DFT results

We ran HSE06 on Sn₆SiGe₃ (space group R3m) (remark: doubtful: it includes the strain energy of another functional's geometry) and found that its energy of mixing from Sn3Ge2 and Sn3Si2 in the R3m structure is -0.101 meV/atom.